Calculated properties

1. Ag1 Pb2 S4 Y1 (P2/m, #10): WC mean electron effective mass 0.28 electron masses
2. As4 Ge2 K3 Rb1 (Cm, #8), ε_[100] = +1%, uniaxial: DFT-r2SCAN volume 31.8 Å³ per atom